First-principles data

* Ta substituting for one Mo atom at a depth of 1.1 Å in Si-terminated tetragonal MoSi2(112): rev-vdW-DF2 nearest-neighbor Ta–Mo distance 3.24 Å